| Formula | Case | Theory | Remark | log10 k at 100 °C (high-pressure limit, k in cm³ molecule⁻¹ s⁻¹) | log10 k at 200 °C (high-pressure limit, k in cm³ molecule⁻¹ s⁻¹) | log10 k at 300 °C (high-pressure limit, k in cm³ molecule⁻¹ s⁻¹) | log10 k at 400 °C (high-pressure limit, k in cm³ molecule⁻¹ s⁻¹) |
|---|---|---|---|---|---|---|---|
| gas-phase Ir(acac)(cod) + CH3CH2I oxidative addition yielding Ir(C2H5)(acac)(cod)I | acac: acetylacetonate, cod: 1,5-cyclooctadiene | transition-state theory with Eckart tunneling on PBE0-D3(BJ)//ωB97X-D3(BJ) | the same calculation in ωB97M-V missed its lab check on rates; may be far slower at low pressure; backside and radical paths weren't searched | -33.0 | -29.3 | -26.9 | -25.2 |
| homogeneous gas-phase protolytic reaction between AlF2I and HI producing AlFI2 and HF | - | transition-state theory with Eckart tunneling on PBE0-D3(BJ)//ωB97X-D3(BJ) | the same calculation in ωB97M-V missed its lab check on rates | -13.2 | -12.6 | -12.4 | -12.4 |
| homogeneous gas-phase protolytic reaction between W(NH2)2Br3 and NH3 producing W(NH2)3Br2 and HBr | - | transition-state theory with Eckart tunneling on r2SCAN-D4//ωB97X-D3(BJ) | the same calculation in ωB97M-V missed its lab check on rates; strong spin-orbit coupling is left out | -14.5 | -13.9 | -13.7 | -13.6 |
| gas-phase silylation Cu(iPr-amd) + Si2Cl6 → Cu(SiCl3) + SiCl3N(C(CH3)(NCH(CH3)2))(CH(CH3)2) | iPr-amd: N,N'-diisopropylacetamidinate | transition-state theory with Eckart tunneling on PBE0-D3(BJ)//ωB97X-D3(BJ) | not checked against measurements; in ωB97M-V at 300 °C it's limited by collisions, so only an upper bound; overstated, as the saddle lies below the reactants; the pair may be trapped as a complex | -9.7 | -9.6 | -9.6 | -9.6 |
| gas-phase abstraction Rh(C2H4)2(acac) + Br → Rh(CH3C(O)CHC(CH2)O)(C2H4)2 + HBr | acac: acetylacetonate | transition-state theory with Eckart tunneling on r2SCAN-D4//ωB97X-D3(BJ) | not checked against measurements; the pair may be trapped as a complex | -11.0 | -11.1 | -11.2 | -11.2 |
| gas-phase ligand exchange Ti(N(CH3)2)2Cl2 + Si2H6 → TiH(N(CH3)2)2Cl + SiH3SiH2Cl | - | transition-state theory with Eckart tunneling on ωB97M-V//ωB97X-D3(BJ) | not checked against measurements | -32.1 | -28.6 | -26.2 | -24.6 |
| homogeneous gas-phase protolytic reaction between Ta(OH)F4 and H2O producing Ta(OH)2F3 and HF | - | transition-state theory with Eckart tunneling on PBE0-D3(BJ)//ωB97X-D3(BJ) | the same calculation in ωB97M-V missed its lab check on rates | -15.5 | -15.0 | -14.7 | -14.5 |
| homogeneous gas-phase protolytic reaction between GeCl3OCH3 and CH3OH producing GeCl2(OCH3)2 and HCl | - | transition-state theory with Eckart tunneling on PW6B95-D3(BJ)//ωB97X-D3(BJ) | the same calculation in ωB97M-V missed its lab check on rates | -24.1 | -22.2 | -20.9 | -20.0 |
| vapor-phase oxidative addition (OA) step Ru(CH2CHCH2)2 + NH3 → RuH(CH2CHCH2)2(NH2) | - | transition-state theory with Eckart tunneling on PW6B95-D3(BJ)//ωB97X-D3(BJ) | the same calculation in ωB97M-V missed its lab check on rates; may be far slower at low pressure | -17.6 | -16.9 | -16.3 | -15.9 |
| homogeneous gas-phase protolytic reaction between MoOClI3 and HI producing MoOI4 and HCl | - | transition-state theory with Eckart tunneling on PW6B95-D3(BJ)//ωB97X-D3(BJ) | the same calculation in ωB97M-V missed its lab check on rates; part of the path wasn't followed, so the barrier may be higher | -18.4 | -17.5 | -16.9 | -16.5 |
| insertion reaction SiH3N(CH3)2 + SiHCl → CH3N(CH3)SiH2SiH2Cl in the gas phase | - | transition-state theory with Eckart tunneling on r2SCAN-D4//ωB97X-D3(BJ) | the same calculation in ωB97M-V missed its lab check on rates; overstated, as the saddle lies below the reactants; may be far slower at low pressure | -9.4 | -9.5 | -10.1 | -10.8 |
| gas-phase protolysis Pt(acac)2 + H2O2 → Pt(acac)(OOH) + Hacac | Hacac: acetylacetone (enol), acac: acetylacetonate | transition-state theory with Eckart tunneling on r2SCAN-D4//ωB97X-D3(BJ) | the same calculation in ωB97M-V missed its lab check on rates; in ωB97M-V at 300 °C it's limited by the products' separation, so only an upper bound; part of the path wasn't followed, so the barrier may be higher; a far lower saddle may exist; a second search found a slower path, over a saddle | -24.9 | -21.1 | -18.6 | -16.9 |